Calculated properties

* Mn2Ni3Si (space group P63/mmc), In substituting for Si, 1 in 6: r²SCAN density of states within about 0.4 eV of the Fermi level 0.478 states/eV per atom, spin polarisation near the Fermi level -12.59 %, net spin moment of the cell 53.15 μB, largest spin moment on one atom 3.993 μB